Simulation summary

r²SCAN+rVV10 run on W(110) (clean surface), reaction HfCl4 → HfCl3* + Cl* at a full inhibitor layer of 2,2,6,6-tetramethyl-3,5-heptanedione (enol) (bound by Hthd → C11H19O2* + ½ H2; 1.3 per nm²), 1.48 nm² cell finished: Bader charge of the reacting W atom at the transition state = 0.17 e, Bader charge of the reacting Hf atom at the transition state = 1.85 e, Bader charge of the reacting Cl atom at the transition state = -0.68 e